Computed values

Calculations on WRu3 (P63/mmc) with r²SCAN yield a ρ of 14.39 g/cm3, an energy relative to the most stable decomposition products of -3 meV atom⁻¹, an atomisation energy per atom of 6.76 eV/atom and a DOS(EF) of 1.00 per eV per atom.

With r²SCAN, we obtain for YPdCu (No. 51) a ρ of 7.44 g/cm3, an energy relative to the most stable decomposition products of 89 meV atom⁻¹, an atomisation energy per atom of 4.59 eV/atom and a DOS(EF) of 0.52 per eV per atom.

With revTPSS, we obtain for PdAsSe (No. 198) a ρ of 7.62 g/cm3 and a DOS(EF) of 0.49 per eV per atom. Measurements on PdAsSe (kalungaite, Pa-3) find a density of 7.59 g/cm³ (calculated from X-ray cell, natural mineral).

With r²SCAN, we obtain for ZrFe₄Al (No. 216) a ρ of 6.96 g/cm3, an energy relative to the most stable decomposition products of 38 meV atom⁻¹, an atomisation energy per atom of 4.84 eV/atom and a DOS(EF) of 0.72 per eV per atom.

With r2SCAN+rVV10, we obtain for Na5YO4 (Pbca) a ρ of 2.86 g/cm3, an energy relative to the most stable decomposition products of 72 meV atom⁻¹ and an atomisation energy per atom of 4.14 eV/atom.

With r²SCAN, we obtain for NaPrO2 (I41/amd) a ρ of 5.13 g/cm3 and an energy relative to the most stable decomposition products of -89 meV atom⁻¹.

With r2SCAN0, we obtain for Sc₈TiSi₇O₂₈ (No. 8) (spin-restricted) a ρ of 3.44 g/cm3.

Calculations on Sr₂Ni₂Si (No. 166) with r2SCAN+rVV10 yield a ρ of 4.25 g/cm3, an energy relative to the most stable decomposition products of 27 meV atom⁻¹, an atomisation energy per atom of 4.07 eV/atom and a DOS(EF) of 0.63 per eV per atom.

With r²SCAN, we obtain for Hf6Zr3N (P63/mcm) a ρ of 10.86 g/cm3, an energy relative to the most stable decomposition products of 25 meV atom⁻¹, an atomisation energy per atom of 6.42 eV/atom and a DOS(EF) of 0.63 per eV per atom.

With r²SCAN, we obtain for Rb₂InGe₄As₇ (No. 8) a ρ of 4.32 g/cm3, an energy relative to the most stable decomposition products of 134 meV atom⁻¹, an atomisation energy per atom of 2.99 eV/atom and a DOS(EF) of 0.12 per eV per atom.

With r2SCAN+rVV10, we obtain for epsilon1-Cu₃Ge a ρ of 8.95 g/cm3, an energy relative to the most stable decomposition products of 1 meV atom⁻¹, an atomisation energy per atom of 4.11 eV/atom and a DOS(EF) of 0.26 per eV per atom.

With r2SCAN+U+rVV10, we obtain for CoMoSeO₆ (No. 4) a ρ of 4.98 g/cm3 and an energy relative to the most stable decomposition products of 45 meV atom⁻¹.